[r2SCAN+rVV10] Bi5Sc6Te (space group C2/m): Sc 3d orbital occupancy per atom = 1.8, band center ε_3d − EF of occupied Sc states = -2.50 eV, Bi 6s orbital occupancy per atom = 1.7, band center ε_6s − EF of occupied Bi states = -11.37 eV, Bi 6p orbital occupancy per atom = 4.0, band center ε_6p − EF of occupied Bi states = -2.84 eV
[r²SCAN] SrIr4In8 (space group I4/mmm): Ir 5d orbital occupancy per atom = 8.2, band center ε_5d − EF of occupied Ir states = -2.44 eV, In 5s orbital occupancy per atom = 1.0, band center ε_5s − EF of occupied In states = -6.29 eV, In 5p orbital occupancy per atom = 2.1, band center ε_5p − EF of occupied In states = -3.83 eV
[r²SCAN] CuSc2Y (space group Cmcm): Y 4d orbital occupancy per atom = 2.2, band center ε_4d − EF of occupied Y states = -1.09 eV, Sc 3d orbital occupancy per atom = 1.9, band center ε_3d − EF of occupied Sc states = -1.06 eV, Cu 3d orbital occupancy per atom = 9.6, band center ε_3d − EF of occupied Cu states = -3.41 eV
[r²SCAN] Pt4RhV5 (space group P4/mmm): V 3d orbital occupancy per atom = 3.9, band center ε_3d − EF of occupied V states = -1.86 eV, Rh 4d orbital occupancy per atom = 8.2, band center ε_4d − EF of occupied Rh states = -3.19 eV, Pt 5d orbital occupancy per atom = 8.8, band center ε_5d − EF of occupied Pt states = -4.34 eV
[r²SCAN] InAg2PtLa4 (space group R-3m): La 5d orbital occupancy per atom = 2.2, band center ε_5d − EF of occupied La states = -2.03 eV, La 4f orbital occupancy per atom = 0.2, band center ε_4f − EF of occupied La states = -1.70 eV, Pt 5d orbital occupancy per atom = 8.9, band center ε_5d − EF of occupied Pt states = -3.50 eV
[r²SCAN] Al2Rb2P2O (space group C2/m): O 2p orbital occupancy per atom = 5.2, band center ε_2p − E_VBM of occupied O states = -3.93 eV
[r2SCAN+rVV10] K4HI2Cl (space group P2/m): K 3p orbital occupancy per atom = 6.0, band center ε_3p − E_VBM of occupied K states = -12.99 eV, H 1s orbital occupancy per atom = 1.6, band center ε_1s − E_VBM of occupied H states = -0.11 eV, I 5p orbital occupancy per atom = 5.7, band center ε_5p − E_VBM of occupied I states = -1.28 eV
[r²SCAN] Ba2TaO3N (space group Cmcm): Ba 5p orbital occupancy per atom = 5.9, band center ε_5p − E_VBM of occupied Ba states = -11.86 eV, Ta 5d orbital occupancy per atom = 2.5, band center ε_5d − E_VBM of occupied Ta states = -3.82 eV, O 2p orbital occupancy per atom = 5.2, band center ε_2p − E_VBM of occupied O states = -2.84 eV
[r²SCAN] Hg2Dy (space group P6/mmm): Dy 5d orbital occupancy per atom = 2.5, band center ε_5d − EF of occupied Dy states = -2.34 eV, Hg 5d orbital occupancy per atom = 9.9, band center ε_5d − EF of occupied Hg states = -7.91 eV
[r²SCAN] Au3CuCa2Ge4 (space group P-4m2): Cu 3d orbital occupancy per atom = 9.7, band center ε_3d − EF of occupied Cu states = -3.03 eV, Au 5d orbital occupancy per atom = 9.6, band center ε_5d − EF of occupied Au states = -5.35 eV, Ge 4s orbital occupancy per atom = 1.6, band center ε_4s − EF of occupied Ge states = -8.57 eV
[r2SCAN+U] V2Cr3Mn3O16 (space group P1): Mn 3d orbital occupancy per atom = 4.8, band center ε_3d − E_VBM of occupied Mn states = -4.54 eV, Cr 3d orbital occupancy per atom = 4.0, band center ε_3d − E_VBM of occupied Cr states = -2.70 eV, V 3d orbital occupancy per atom = 2.8, band center ε_3d − E_VBM of occupied V states = -4.46 eV
[r2SCAN+rVV10] RbCe2Se3 (space group P63/mmc): Rb 4p orbital occupancy per atom = 6.0, band center ε_4p − EF of occupied Rb states = -12.35 eV, Ce 5d orbital occupancy per atom = 1.9, Ce 4f orbital occupancy per atom = 1.2, band center ε_4f − EF of occupied Ce states = -0.70 eV, Se 4p orbital occupancy per atom = 4.7
[r²SCAN] Cr3VAs4 (space group P2/m): As 4p orbital occupancy per atom = 3.8, band center ε_4p − EF of occupied As states = -3.50 eV
[r²SCAN] Au2Er5Sb (space group I4/mcm): Er 5d orbital occupancy per atom = 2.1, band center ε_5d − EF of occupied Er states = -2.01 eV, Au 5d orbital occupancy per atom = 9.5, band center ε_5d − EF of occupied Au states = -5.30 eV, Sb 5s orbital occupancy per atom = 1.5, band center ε_5s − EF of occupied Sb states = -9.89 eV
[r²SCAN] BiSrBa2O6 (space group R-3): O 2p orbital occupancy per atom = 5.1, band center ε_2p − EF of occupied O states = -1.19 eV
[r²SCAN] RhAuTeO6 (space group P-31c): Te 5p orbital occupancy per atom = 1.3, band center ε_5p − E_VBM of occupied Te states = -6.77 eV, O 2p orbital occupancy per atom = 4.9, band center ε_2p − E_VBM of occupied O states = -4.21 eV
[r2SCAN+rVV10] Ge3Te2Se (space group P-3m1): Ge 4s orbital occupancy per atom = 1.9, band center ε_4s − E_VBM of occupied Ge states = -7.74 eV, Ge 4p orbital occupancy per atom = 2.1, Te 5s orbital occupancy per atom = 1.7, band center ε_5s − E_VBM of occupied Te states = -11.79 eV, Te 5p orbital occupancy per atom = 4.1
[r²SCAN] Fe2Gd5B6 (space group R-3m): B 2p orbital occupancy per atom = 2.5, band center ε_2p − EF of occupied B states = -4.53 eV
[r²SCAN] SnGaPt2Ca (space group P4/nmm): Pt 5d orbital occupancy per atom = 9.1, band center ε_5d − EF of occupied Pt states = -3.62 eV, Ga 4s orbital occupancy per atom = 1.2, band center ε_4s − EF of occupied Ga states = -6.72 eV, Ga 4p orbital occupancy per atom = 2.3, band center ε_4p − EF of occupied Ga states = -3.46 eV
[r²SCAN] ZnCsF4 (space group C2/c): Cs 5p orbital occupancy per atom = 6.0, band center ε_5p − E_VBM of occupied Cs states = -4.30 eV, Zn 3d orbital occupancy per atom = 9.6, band center ε_3d − E_VBM of occupied Zn states = -4.49 eV, F 2p orbital occupancy per atom = 5.7, band center ε_2p − E_VBM of occupied F states = -1.48 eV
[r²SCAN] AmKO3 (space group Pm-3m): O 2p orbital occupancy per atom = 4.6, band center ε_2p − E_VBM of occupied O states = -2.41 eV
[r2SCAN+U] Zn2NiTeO6 (space group C2/c): Te 5p orbital occupancy per atom = 1.2, band center ε_5p − E_VBM of occupied Te states = -6.24 eV, O 2p orbital occupancy per atom = 5.2, band center ε_2p − E_VBM of occupied O states = -3.38 eV
[r²SCAN] Pd4AgP (space group C2/c): Pd 4d orbital occupancy per atom = 9.2, band center ε_4d − EF of occupied Pd states = -3.01 eV, Ag 4d orbital occupancy per atom = 9.9, band center ε_4d − EF of occupied Ag states = -4.23 eV, P 3p orbital occupancy per atom = 3.3, band center ε_3p − EF of occupied P states = -5.61 eV
[r2SCAN+U] Fe4OF7 (space group P21): Fe 3d orbital occupancy per atom = 6.0, band center ε_3d − E_VBM of occupied Fe states = -4.17 eV, O 2p orbital occupancy per atom = 5.2, band center ε_2p − E_VBM of occupied O states = -3.32 eV, F 2p orbital occupancy per atom = 5.7, band center ε_2p − E_VBM of occupied F states = -5.69 eV